Calculated properties

PBEsol+U run on cubic SrTiO3 (space group Pm-3m) finished: computed lowest direct bandgap = 2.616 eV; vs measured: smallest direct gap = 3.75 eV (cubic perovskite)
HSE06 run on GaIn₃Se₃S (space group P3m1, no. 156), +2% biaxial strain in the (0001) plane, other dimensions held finished: computed lowest direct bandgap = 0.848 eV
GW (G0W0 from LDA) run on cubic perovskite GeTiO₃ (remark: doubtful: the step to a band edge, which was taken from another method's bands, may not hold here) finished: computed lowest direct bandgap = 3.357 eV
WC run on MgLi₆I₈ (space group Fm3̄m, no. 225) finished: computed lowest direct bandgap = 3.435 eV
HSE06@PBE run on SnGe₅N₈ (space group R3̄m, no. 166), -1% uniaxial strain along [1-100] finished: computed lowest direct bandgap = 2.184 eV
LDA+U run on minrecordite ZnCaC₂O₆ finished: computed lowest direct bandgap = 4.915 eV
PBE+D3(BJ) run on Ga8Te2Se5S (space group P3m1) finished: computed lowest direct bandgap = 0.386 eV
r2SCAN+rVV10 run on rock-salt scandium mononitride finished: computed lowest direct bandgap = 1.265 eV; vs measured: smallest direct gap = 2.1 eV (rock-salt)
PBEsol run on Sn₂LaNaO₆ (space group Fm3̄m, no. 225) finished: computed lowest direct bandgap = 1.199 eV
GW (G0W0 from PBE) run on CaTiO₃ (calcium titanium oxide) (space group Pm3̄m, no. 221), on the lattice of SrTiO3 finished: computed lowest direct bandgap = 3.654 eV; vs measured: unstrained CaTiO3 (orthorhombic perovskite, Pnma): smallest direct gap = 3.5 eV (Gamma-Gamma, approximate)
PBE run on ZrHf₃O₈ (space group I4̄2m, no. 121), +1% biaxial strain in the (001) plane finished: computed lowest direct bandgap = 4.355 eV
LDA run on Pb4SSe2Te (space group R3m) finished: computed lowest direct bandgap = 0.425 eV